## NiAgIn2 in P2/m
GGA-PBE results
near-Fermi-level density of states (DOS, window half-width ≈ 0.4 eV): 0.383 states/eV per atom

## W2Mo2Ge3Si5 in Pm
LDA results
remark: doubtful: the average over energy may be far from the value at the Fermi level itself, and can even change the other way
near-Fermi-level density of states (DOS, window half-width ≈ 0.4 eV): 0.174 states/eV per atom

## W3N8 in Cmmm
GGA-PBEsol results
near-Fermi-level density of states (DOS, window half-width ≈ 0.4 eV): 0.776 states/eV per atom

## InB5N4Sb2 in Cm
rev-vdW-DF2 results
remark: doubtful: the cells may differ in a second way, such as a distortion that only some of them made, so their differences needn't come from the stated change
near-Fermi-level density of states (DOS, window half-width ≈ 0.4 eV): 0.097 states/eV per atom

## TaNb4CrN6 in P3m1
r²SCAN results
near-Fermi-level density of states (DOS, window half-width ≈ 0.4 eV): 0.287 states/eV per atom

## BAlSbAs in Pmc2_1, Pm site ordering, fraction of unlike pairs = 67%
GGA-PBEsol results
near-Fermi-level density of states (DOS, window half-width ≈ 0.4 eV): 0.128 states/eV per atom
total energy with respect to the Pm configuration with 50% unlike-atom pairs: -27.38 meV per atom

## TaNb3S8 in P2/m, -1.5% biaxial strain in the (001) plane
GGA-PBE results
near-Fermi-level density of states (DOS, window half-width ≈ 0.4 eV): 0.552 states/eV per atom
energy difference ΔE with respect to the unstrained lattice: 4.730 meV per atom
average in-plane stress (tensile positive): -2.551 GPa

## Ge3Ga2Te6 in R3m, -2% biaxial strain in the (0001) plane
vdW-DF-cx results
near-Fermi-level density of states (DOS, window half-width ≈ 0.4 eV): 0.300 states/eV per atom
energy difference ΔE with respect to the unstrained lattice: 5.567 meV per atom
average in-plane stress (tensile positive): -1.785 GPa

## WTa3Se2Te6 in P3m1
LDA results
remark: doubtful
near-Fermi-level density of states (DOS, window half-width ≈ 0.4 eV): 0.617 states/eV per atom

## Mn3FeNi12 in P4/mmm
GGA-PBEsol results
near-Fermi-level density of states (DOS, window half-width ≈ 0.4 eV): 0.937 states/eV per atom
spin polarization ratio near the Fermi energy: 5.65 %
maximum local spin moment: 2.949 Bohr magnetons

## TaNb3S4Se4 in P3m1
GGA-PBE results
remark: doubtful
near-Fermi-level density of states (DOS, window half-width ≈ 0.4 eV): 0.686 states/eV per atom

## VCoSi in Pnma, -1% equibiaxial strain in (001)
GGA-PBE results
near-Fermi-level density of states (DOS, window half-width ≈ 0.4 eV): 0.779 states/eV per atom
energy difference ΔE with respect to the unstrained lattice: 2.937 meV per atom
average in-plane stress (tensile positive): -3.860 GPa

## CuIn2Al3O8 in Cm
BLYP results
remark: doubtful
near-Fermi-level density of states (DOS, window half-width ≈ 0.4 eV): 0.110 states/eV per atom
spin polarization ratio near the Fermi energy: -25.32 %

## TiAl in Pmmm, Pmmm order
SCAN results
near-Fermi-level density of states (DOS, window half-width ≈ 0.4 eV): 0.908 states/eV per atom

## K2AgF4 in C2/m
r2SCAN+D3(BJ) results
remark: doubtful
near-Fermi-level density of states (DOS, window half-width ≈ 0.4 eV): 0.395 states/eV per atom

## HfNb3S8 in I-42m
GFN1-xTB (tight binding) results
near-Fermi-level density of states (DOS, window half-width ≈ 0.4 eV): 1.209 states/eV per atom